First-principles data

## tetragonal O3W (space group P4/ncc, No. 130), point defect V_O⁰ (next to 2 W), supercell of 32 atoms, under tungsten-rich conditions
r2SCAN+rVV10 results
remark: doubtful: the cell, or its vacuum, may be too small for this result
ΔE_f: 1.81 eV

## layered LiCoO2 (space group R-3m), neutral Co vacancy, 28-atom cell, from the pure elements
r2SCAN+rVV10 results
remark: doubtful: it includes the strain energy of another functional's geometry
ΔE_f: 4.02 eV

## rhombohedral CN3Ti4 (space group R-3m, No. 166), point defect V_N⁰ (site 1 of 2), 32-atom cell, μ_i = μ_i(pure element)
SevenNet-0 (machine-learned potential) results
ΔE_f: 2.80 eV

## orthorhombic NTiZr (space group Pmn21, No. 31), point defect V_N⁰, 24-atom cell, μ_i = μ_i(pure element)
LDA results
ΔE_f: 5.14 eV